[HSE06 on r2SCAN geometries] glassy InGaZnO4, O atom (neighbours Ga at 1.87 Å (which has 3 O), In at 2.12 Å (6 O), In at 2.21 Å (6 O); 3.26 Å from the defect) at an O vacancy holding one H (charge 0; as H on metal; the missing O was bonded to 2 Ga and 1 Zn; nearest metals Zn at 1.8 Å, Ga at 1.9 Å, Ga at 1.9 Å, Zn at 3.2 Å and In at 3.3 Å) (remark: a learned potential made the glass; it may ionize in a larger cell; this form is never the stable one in HSE06): l = 0 component of the spin population in the atom's PAW augmentation sphere = 0.007 electrons, p-orbital spin population in the atom's PAW sphere = 0.029 electrons